| formula | space group | system | theory | result |
|---|---|---|---|---|
| orthorhombic Cu2CoSnS4 (CCoTS) | Fmm2, #42 | -2% uniaxial strain along [010] | MACE-MPA-0 (machine-learned potential) | strain energy 1.644 meV atom⁻¹; tension-positive uniaxial stress -1.320 GPa |
| A15 V3Ir | - | +3% shear strain between [110] and [001] | DFT-PBEsol | strain energy 4.119 meV atom⁻¹; shear stress component 3.312 GPa |